DFT results

formula & case & functional & remark & initial-state Ga 1s binding-energy shift (relative to its element's mean in the defect-free film) [eV] & initial-state Ga 1s binding-energy shift (relative to the same atom without the defect) [eV] \\
\hline
low-density a-InGaZnO4 model with ρ = 5.53 g·cm⁻³ & Ga atom (bonded to 4 O; 2.82 Å from the defect) at interstitial H (charge +1; as a hydroxyl; nearest metals Ga at 2.3 Å, Zn at 2.3 Å, Zn at 2.7 Å, Ga at 2.8 Å and In at 3.0 Å) & DFT-r2SCAN & not checked against measurements; a learned potential made the glass; without the cell's charged background, about 0.2 eV higher per unit of positive charge; with the core hole its sign may differ & 0.07 & 0.25 \\
amorphous indium-gallium oxide (1:2 In:Ga) & Ga atom (with a share of the trapped electrons; neighbours O at 1.84, 1.92 and 1.93 Å; nearest metal In at 2.60 Å; 3.58 Å from the defect) at interstitial H (charge -1; as a hydroxyl; nearest metals Ga at 2.4 Å, Ga at 2.5 Å, Ga at 2.6 Å, Ga at 2.6 Å and In at 2.8 Å) & DFT-r2SCAN & not checked against measurements; a learned potential made the glass; metals trap two of the electrons, and in HSE06 such forms are almost never as stable as charge +1; includes a lasting rearrangement of the glass; without the cell's charged background, about 0.2 eV higher per unit of positive charge; with the core hole its sign may differ & -0.07 & -0.22 \\
amorphous Ga2O3 & Ga atom (bonded to 4 O and 1 H; to 5 O without the defect; 1.89 Å from the defect) at an O vacancy holding one H (charge -1; as H on metal; the missing O was bonded to 3 Ga; nearest metals Ga at 1.9 Å, Ga at 2.0 Å, Ga at 2.2 Å, Ga at 3.0 Å and Ga at 3.2 Å) & DFT-r2SCAN & not checked against measurements; a learned potential made the glass; metals trap two of the electrons; without the cell's charged background, about 0.2 eV higher per unit of positive charge; with the core hole its sign may differ & 0.09 & 0.57 \\
amorphous indium-gallium oxide (1:5 In:Ga) & Ga atom (bonded to 5 O; 3.54 Å from the defect) at interstitial H (charge -1; as a hydroxyl; nearest metals Ga at 2.4 Å, Ga at 2.7 Å, In at 2.7 Å, Ga at 2.8 Å and In at 3.2 Å) & DFT-r2SCAN & not checked against measurements; a learned potential made the glass; it may ionize in a larger cell; metals trap two of the electrons, and in HSE06 such forms are almost never as stable as charge +1; without the cell's charged background, about 0.2 eV higher per unit of positive charge; with the core hole its sign may differ & 0.13 & 0.02 \\
In-Ga-Zn oxide (amorphous, 1:4:1 metal atomic ratio) & Ga atom (bonded to 4 O; 3.28 Å from the defect) at interstitial H (charge -1; as H on metal; nearest metals Ga at 1.6 Å, Zn at 1.8 Å, Ga at 2.8 Å, Ga at 2.9 Å and Ga at 3.0 Å) & DFT-r2SCAN & not checked against measurements; a learned potential made the glass; usually not the lowest form at this charge; without the cell's charged background, about 0.2 eV higher per unit of positive charge; with the core hole its sign may differ & -0.38 & -0.12 \\
In-Ga-Zn oxide (amorphous, 3:2:1 metal atomic ratio) & Ga atom (with a share of the trapped electrons; neighbours O at 1.86, 1.88 and 1.95 Å; nearest metal Ga at 2.60 Å; 1.54 Å from the defect) at an O vacancy (charge 0; the missing O was bonded to 1 In and 2 Ga; nearest metals Ga at 1.5 Å, Ga at 1.7 Å, In at 2.7 Å, Ga at 3.3 Å and Zn at 3.6 Å) & DFT-r2SCAN & not checked against measurements; a learned potential made the glass; with the core hole its sign may differ & -0.12 & 0.12 \\
amorphous In-Ga-Zn oxide (In:Ga:Zn = 1:3:2) & Ga atom (neighbours O at 1.83, 1.89 and 1.93 Å; H at 1.55 Å; nearest metal Ga at 3.11 Å; 1.55 Å from the defect) at an O vacancy with one H 3.8 Å away (charge -1; as H on metal; the missing O was bonded to 3 Ga; the metals nearest to the vacant site are Ga at 1.4 Å, In at 2.1 Å, Zn at 2.4 Å, Ga at 3.3 Å and Ga at 3.4 Å) & DFT-r2SCAN & not checked against measurements; a learned potential made the glass; metals trap two of the electrons, and in HSE06 such forms are almost never as stable as charge +1; without the cell's charged background, about 0.2 eV higher per unit of positive charge; with the core hole its sign may differ & -0.14 & -0.23 \\
amorphous gallium-zinc oxide (5:1 Ga:Zn) & Ga atom (bonded to 4 O; 2.52 Å from the defect) at interstitial H (charge -1; as a hydroxyl; nearest metals Ga at 2.4 Å, Ga at 2.5 Å, Ga at 2.5 Å, Ga at 2.6 Å and Zn at 2.6 Å) & DFT-r2SCAN & not checked against measurements; a learned potential made the glass; metals trap two of the electrons; includes a lasting rearrangement of the glass; without the cell's charged background, about 0.2 eV higher per unit of positive charge; with the core hole its sign may differ & -0.09 & 0.21 \\
amorphous Ga-Zn oxide (Ga:Zn = 1:1) & Ga atom (bonded to 5 O; 3.34 Å from the defect) at an O vacancy holding one H (charge +1; as H on metal; the missing O was bonded to 2 Ga and 1 Zn; nearest metals Ga at 1.6 Å, Ga at 2.0 Å, Zn at 2.5 Å, Zn at 3.1 Å and Zn at 3.3 Å) & DFT-r2SCAN & not checked against measurements; a learned potential made the glass; without the cell's charged background, about 0.2 eV higher per unit of positive charge; with the core hole its sign may differ & -0.30 & -0.09 \\
amorphous gallium-zinc oxide (1:5 Ga:Zn) & Ga atom (with a share of the trapped electrons; neighbours O at 1.85, 1.86 and 1.95 Å; nearest metal Zn at 2.45 Å; 1.65 Å from the defect) at an O vacancy (charge 0; the missing O was bonded to 1 Ga and 2 Zn; nearest metals Zn at 1.6 Å, Zn at 1.6 Å, Ga at 1.6 Å, Zn at 3.2 Å and Zn at 3.4 Å) & DFT-r2SCAN & not checked against measurements; a learned potential made the glass; with the core hole its sign may differ & 0.49 & 0.48 \\
In-Ga-Zn oxide (amorphous, 1:3:6 metal atomic ratio) & Ga atom (bonded to 4 O; 3.05 Å from the defect) at an O vacancy (charge 0; the missing O was bonded to 1 Ga and 3 Zn; nearest metals Zn at 1.5 Å, Ga at 2.2 Å, Zn at 2.4 Å, Zn at 2.6 Å and Ga at 3.1 Å) & DFT-r2SCAN & not checked against measurements; a learned potential made the glass; it may ionize in a larger cell; with the core hole its sign may differ & 0.30 & -0.12 \\
amorphous In-Ga-Zn oxide (In:Ga:Zn = 3:1:1) & Ga atom (bonded to 5 O; 2.58 Å from the defect) at interstitial H (charge +1; as a hydroxyl; nearest metals Zn at 2.2 Å, In at 2.4 Å, In at 2.6 Å, Ga at 2.6 Å and In at 2.9 Å) & DFT-r2SCAN & not checked against measurements; a learned potential made the glass; without the cell's charged background, about 0.2 eV higher per unit of positive charge; with the core hole its sign may differ & 0.04 & 0.21 \\